crystal	symmetry	functional	remark	highest optical phonon frequency at Γ [1/cm]
LaGdCuTiO6	P21, No. 4	hybrid DFT (HSE06)	without LO-TO splitting	767
Pb3Bi2Te6	Cmcm	r²SCAN+rVV10	without LO-TO splitting	143
Ca2Nb2O7	Cc	DFT (r2SCAN)	without LO-TO splitting	885
BiMgSiS4	P4/nnc	DFT (r2SCAN)	without LO-TO splitting	551
rhombohedral lead(II) zirconate	R3c, No. 161	DFT (r2SCAN)	without LO-TO splitting	786
SrSm2Se4	I-42d	HSEsol	without LO-TO splitting	189